Crystal  Space group  System  Functional  Result
C28H12F4N4O2S2  #2  -  HSE06+D3  calculated direct band gap 0.774 eV
ordered Mg0.25Hg0.25Zn0.5Te  #5  -  PBEsol  volume 30.8 Å^3/atom
In4NPSb2  #160  (0001) in-plane biaxial strain of -1.5%  PBEsol  average DOS within approximately ±0.2 eV of the Fermi level 0.200 states/eV per atom; energy relative to the unstrained structure 3.691 meV per atom; mean in-plane normal stress in the tension-positive convention -1.365 GPa
PbAl2ZrO6  #155  -  DD-RSH-CAM  calculated electronic band gap 3.84 eV
C26H16O2  #14  at 1 gigapascals  HSE06+D3  calculated direct band gap 2.523 eV
Sn2PtSe6  #12  (001) in-plane biaxial strain of +1%  r²SCAN+rVV10  longest center-to-vertex distance in the Sn coordination polyhedron 2.734 Å; ε⊥ (normal to the (001) plane) -1.008 %
Al  R-3m  -  HSE06  average DOS within approximately ±0.2 eV of the Fermi level 0.362 states/eV per atom; mean carrier speed at the Fermi energy 13.64 10⁵ m/s
Ag2Sb2MnTe6  C2/m  -  MS0  average DOS within approximately ±0.4 eV of the Fermi level 0.408 states/eV per atom; degree of spin polarisation around EF 35.44 %; maximum atom-resolved spin moment 4.123 μB